Simulation summary

KVOS (space group Pmm2) by SevenNet-0 (machine-learned potential) (remark: doubtful: it relaxed to a cell whose proportions differ from the given one's by over 8%) → lowest optical phonon at the zone centre (negative if imaginary) 96.85 cm⁻¹
fluorite-type PtSn2 by PBEsol → density of states within about 0.2 eV of the Fermi level 0.338 states/eV per atom, mean Fermi velocity 9.037 10⁵ m/s, shear modulus (Hill average) 26.99 GPa, Young's modulus (Hill average) 74.70 GPa, elastic constant C11 151.3 GPa, elastic constant C12 85.48 GPa
Ga2BAl3N6 (space group P31m), -1% biaxial strain in the (0001) plane by PBEsol → lattice constant a 5.224 Å, lattice constant c 4.923 Å, density 4.499 g/cm³, mean distance to the nearest neighbour 1.762 Å, shortest distance from Ga to its first shell of neighbours 1.939 Å, longest distance from Ga to its first shell of neighbours 1.963 Å
PtSSe, nanosheet by optB88-vdW → density of states within about 0.2 eV of the Fermi level 0.893 states/eV per atom